We ran DFT-r2SCAN on Sr2Pt4AgZn3 (P-4m2) and found that its Im ε_inter at ħω = 0.5 eV is 40, its Im ε_inter at ħω = 0.75 eV is 32, its Im ε_inter at ħω = 1 eV is 46, its Im ε_inter at ħω = 1.25 eV is 39, its Im ε_inter at ħω = 1.5 eV is 25 and its Im ε_inter at ħω = 2 eV is 15.